Formula	Space group	System	measured	Method	Calculated band gap [eV]
andalusite (Al2O5Si)	-	at a pressure of 16 GPa	Al2O5Si (andalusite, Pnnm) at ambient pressure: band gap 9.2 eV (300 K, normal-incidence specular reflectance)	WC	5.35
BiPt	P6_3/mmc	cell parameters taken from PtSb	unstrained BiPt (B8_1, P63/mmc): band gap 0 eV (a metal, no gap)	r2SCAN+SOC	0.00
HfPtSe8Zr2	P1	-	-	HSE06+D3(BJ)	1.03
ordered In0.75Ga0.25N	I-42m	-	-	HSE	0.99